Simulation summary

compound  system  method  shortest bond from adsorbate Ti to surface Cu [Å]  shortest bond from adsorbate O to surface Cu [Å]  largest-magnitude change in Ti-O bond length on adsorption (signed) [Å]  largest-magnitude change in C-O bond length on adsorption (signed) [Å]
Ti(OMe)4 adsorbed on bare Cu(111)  molecular adsorbate, areal density 1.14 nm⁻²  r2SCAN+rVV10  3.17  2.11  0.060  0.019